Cr at the Rh/SiO2 coincidence phase boundary, (111) plane of Rh against the O-terminated (0001) plane of α-quartz SiO2 (most stable site, solute coverage 1 atom per 0.81 nm², 13:4 coincidence cell, 13.9° rotation, SiO2 strained -1.5% and -1.5%) was studied in r²SCAN (remark: an idealized interface, with no sites tried inside the SiO2), where its shortest Cr-O distance from the solute equals 1.90 Å, its shortest Cr-Rh distance from the solute equals 2.43 Å, its Bader partial charge of the Cr impurity atom equals 1.57 e, its magnetic moment of the Cr solute (Hirshfeld) equals 2.94 μB and its site volume of the Cr solute from Voronoi tessellation equals 11.5 Å³.